Computed values

Formula & Symmetry & Functional & Result \\
\hline
monoclinic K2MnP2S6 & P21/c & r2SCAN+rVV10 & largest spin moment within a sphere 4.38 μB; best other order less best altermagnet -7.3 meV per magnetic atom \\
cubic ScZrCoPt & F-43m & DFT-r2SCAN & largest spin moment within a sphere 1.68 μB \\
cubic HfFeIrSn & F-43m & DFT-r2SCAN & largest spin moment within a sphere 2.18 μB \\
monoclinic Ba2CuMoO6 & C2 & r2SCAN+U & largest spin moment within a sphere 0.67 μB; best other order less best altermagnet -0.7 meV per magnetic atom \\
monoclinic Li3NiIn2O6 & C2/m & r2SCAN+U & largest spin moment within a sphere 1.00 μB \\
Mg2CoIrAs2 & Ibam & DFT-r2SCAN & largest spin moment within a sphere 1.16 μB \\
tetragonal Co4NiIr4 & I4/mmm & DFT-r2SCAN & largest spin moment within a sphere 1.95 μB; best other order less best altermagnet -124 meV per magnetic atom \\
tetragonal MgInCrO4 & P4122 & r2SCAN+U & largest spin moment within a sphere 2.45 μB; best other order less best altermagnet -3.5 meV per magnetic atom \\